Simulation summary

compound & case & theory & remark & reaction energy (from the separated reactants to the adsorbed products) [eV] \\
\hline
amorphous SiO2 with 4.1 OH per nm² & reaction O-[C10H23Si]* + MoO2Cl2 → O-MoOCl2(O[C10H23Si])* at a full inhibitor layer of (dimethylamino)dimethyl(octyl)silane (bound by SiMe2(nOct)(NMe2) + H* → SiC10H23* + C2H7N; 2.8 per nm²), 1.45 nm² cell & ωB97M-V//r2SCAN+rVV10 & not checked against measurements; one patch of a glass that a learned potential made; the slab has a lower form & -0.24 \\